dried amorphous SiO2, with strained, exposed Si and 1.4 free OH per nm², SnCl4 adsorbed, 1.45 nm² cell / transition-state theory on rev-vdW-DF2//r2SCAN+rVV10 (remark: not checked against measurements; one patch of a glass that a learned potential made; the slab has a lower form) / Arrhenius activation energy of molecular desorption (250 °C): 0.58 eV / log10 of the rate constant of molecular desorption in s⁻¹ (150 °C): 10.0 / log10 of the rate constant of molecular desorption in s⁻¹ (250 °C): 11.3 / log10 of the rate constant of molecular desorption in s⁻¹ (350 °C): 12.2 / log10 of the rate constant of molecular desorption in s⁻¹ (450 °C): 12.8
a-Si3N4 with 4.3 NH2/nm² and 4.3 NH/nm², (cyclopentadienyl)tris(dimethylamido)hafnium adsorbed on a full inhibitor layer of CF3COOH (bound by CF3COOH + NH2* → C2O2F3* + NH3; 3.4 per nm²), less one molecule per cell,, 1.16 nm² supercell / transition-state theory on r2SCAN+rVV10 (remark: not checked against measurements; one patch of a glass that a learned potential made; the slab has a lower form; with estimated vibrations) / Arrhenius activation energy of molecular desorption (250 °C): 0.92 eV / log10 of the prefactor of molecular desorption in s⁻¹ (250 °C): 19.1 / log10 of the rate constant of molecular desorption in s⁻¹ (150 °C): 8.1 / log10 of the rate constant of molecular desorption in s⁻¹ (250 °C): 10.3 / log10 of the rate constant of molecular desorption in s⁻¹ (350 °C): 11.7